Calculations on Sc2GaBiO6 in Cm, monoclinic with DFT (PBEsol) (remark: doubtful) yield a hole effective mass m_h* harmonically averaged over directions of 1.632 mₑ.
Calculations on Sc4YAlN6 in C2/m, monoclinic with r2SCAN meta-GGA yield a hole effective mass m_h* harmonically averaged over directions of 0.393 mₑ.
With DFT-LDA, we obtain for HgInGaTe4 in I-4, tetragonal ((001)-plane biaxial strain: +1.5%) a hole effective mass m_h* harmonically averaged over directions of 0.136 mₑ.
With DFT (PBE), we obtain for ordered CaW0.5Mo0.5O4 in C2, monoclinic (under uniaxial strain of -1.2% in the [010] direction) a hole effective mass m_h* harmonically averaged over directions of 3.617 mₑ, a strain energy E_s of 0.321 meV per atom and a uniaxial stress σ (positive in tension) of -0.412 GPa.
Calculations on CaSrO4 in C2/m with DFT (PBEsol) yield a hole effective mass m_h* harmonically averaged over directions of 1.288 mₑ, an isotropic shear modulus μ (Hill approximation) of 34.94 GPa, a VRH Young's modulus of 91.46 GPa, a highest Γ-point phonon frequency of the simulation cell of 907.2 cm^-1, a polycrystalline Poisson's ratio ν (Hill average) of 0.309 and a polycrystalline longitudinal elastic wave velocity v_l of 5.654 km s⁻¹.
With mBJ, we obtain for ordered Na0.5Li0.5TaO3 in R3, rhombohedral a hole effective mass m_h* harmonically averaged over directions of 3.443 mₑ.
With GLLB-SC, we obtain for Pb3ZrTi2O9 in Pmm2, orthorhombic (ε_biax = +2% in the (001) plane, all other strains zero) (remark: doubtful) a hole effective mass m_h* harmonically averaged over directions of 0.690 mₑ.
With DFT (PBE), we obtain for ordered CuGa0.5Al0.5O2 in P-3m1, trigonal (remark: doubtful) a hole effective mass m_h* harmonically averaged over directions of 2.671 mₑ.
Calculations on cubic perovskite YAlO3 with DFT (PBEsol) yield a hole effective mass m_h* harmonically averaged over directions of 0.729 mₑ.
With r2SCAN meta-GGA, we obtain for Al6Sb5As in Pm, monoclinic a hole effective mass m_h* harmonically averaged over directions of 0.211 mₑ.
With DFT (PBEsol), we obtain for NaLiTe in Pnma, orthorhombic a hole effective mass m_h* harmonically averaged over directions of 0.458 mₑ.
Calculations on ordered Na1.5Li0.5ZnS2 in Imm2, orthorhombic with r2SCAN meta-GGA (remark: doubtful) yield a hole effective mass m_h* harmonically averaged over directions of 1.179 mₑ.
Calculations on vacancy-ordered double perovskite Rb2SnCl6 with DFT (PBEsol) (remark: doubtful) yield a hole effective mass m_h* harmonically averaged over directions of 1.460 mₑ.
Calculations on InGaN2 in Cm (-2.25% biaxial strain in the (010) plane) with DFT (PBEsol) yield a hole effective mass m_h* harmonically averaged over directions of 0.214 mₑ, a strain energy E_s of 12.63 meV per atom and an average in-plane stress (σ_xx + σ_yy)/2 (tensile > 0) of -6.583 GPa.
Calculations on YSc3InN5 in Cm, monoclinic ((010)-plane biaxial strain: +1%) with DFT (PBEsol) yield a hole effective mass m_h* harmonically averaged over directions of 0.534 mₑ, a strain energy E_s of 2.934 meV per atom and an average in-plane stress (σ_xx + σ_yy)/2 (tensile > 0) of 4.035 GPa.
With DFT (PBE), we obtain for ordered ZnS0.5Se0.5 in R3m, rhombohedral (under an applied pressure of 1 GPa) a hole effective mass m_h* harmonically averaged over directions of 0.304 mₑ.
Calculations on ScInN2 in R-3m with WC yield a hole effective mass m_h* harmonically averaged over directions of 0.414 mₑ.
With DFT (PBEsol), we obtain for MgHf2O5 in Cmcm, orthorhombic ((010)-plane biaxial strain: +0.5%) (remark: doubtful) a hole effective mass m_h* harmonically averaged over directions of 1.024 mₑ.
With DFT (PBEsol), we obtain for a sheet of Hf2ZrTiS8 a hole effective mass m_h* harmonically averaged over directions of 0.211 mₑ.
Calculations on Al3AsSb2 in I-4m2, tetragonal with DFT-LDA yield a hole effective mass m_h* harmonically averaged over directions of 0.184 mₑ, an isotropic shear modulus μ (Hill approximation) of 32.36 GPa, a VRH Young's modulus of 82.55 GPa, a C11 of 111.1 GPa and a C12 of 26.90 GPa.
With DFT (PBEsol), we obtain for Hf2ZrTiO8 in Pm (-2.4% biaxial strain in the (001) plane) a hole effective mass m_h* harmonically averaged over directions of 1.613 mₑ, a strain energy E_s of 11.27 meV per atom and an average in-plane stress (σ_xx + σ_yy)/2 (tensile > 0) of -6.963 GPa.
With DFT (PBE), we obtain for W2MoO9 in Cmmm, orthorhombic ((001)-plane biaxial strain: +2.4%) (remark: doubtful: the gap is so narrow that the bands may be inverted) a hole effective mass m_h* harmonically averaged over directions of 1.974 mₑ.
With GLLB-SC, we obtain for hexagonal Li3Sb in P63/mmc a hole effective mass m_h* harmonically averaged over directions of 0.488 mₑ.
With WC, we obtain for SiZr2TiO8 in I-4, tetragonal a hole effective mass m_h* harmonically averaged over directions of 2.241 mₑ.
With DFT (PBE), we obtain for Ba2HfPbO6 in P4/mmm, tetragonal (remark: doubtful) a hole effective mass m_h* harmonically averaged over directions of 1.450 mₑ.
With rev-vdW-DF2, we obtain for ordered Sn0.125Ge0.875S0.25Se0.75 in Pm, monoclinic a hole effective mass m_h* harmonically averaged over directions of 0.502 mₑ.
With DFT (PBE), we obtain for ordered Sc0.5Al0.5N in Cm, monoclinic a hole effective mass m_h* harmonically averaged over directions of 3.177 mₑ.
Calculations on Cd2Zn2S3Se in P3m1 with DFT (PBE) yield a hole effective mass m_h* harmonically averaged over directions of 0.349 mₑ, an isotropic shear modulus μ (Hill approximation) of 21.59 GPa, a VRH Young's modulus of 57.33 GPa, a C11 of 81.82 GPa and a C12 of 41.50 GPa.
With DFT (PBEsol), we obtain for HfSiO4 in F-43m (remark: doubtful) a hole effective mass m_h* harmonically averaged over directions of 1.944 mₑ.
Calculations on GeSn2ZnO4 in P4/nmm, tetragonal with rVV10 yield a hole effective mass m_h* harmonically averaged over directions of 1.371 mₑ.
Calculations on willemite-II Si3N4 (under uniaxial strain of +1.6% in the [001] direction) with DFT (PBEsol) (remark: doubtful) yield a hole effective mass m_h* harmonically averaged over directions of 1.296 mₑ.
With AM05+U, we obtain for CoNi2SO6 in R3 (remark: doubtful) a hole effective mass m_h* harmonically averaged over directions of 3.457 mₑ.